DFT results

Task: estimate the r2SCAN meta-GGA result for neutral V_Sb (site 2 of 2) in In₄PSb₃ (Pmm2) (supercell of 32 atoms).
Answer: mean outward shift of the defect site's first shell of neighbours -0.112 Å and largest shift of a host atom 0.725 Å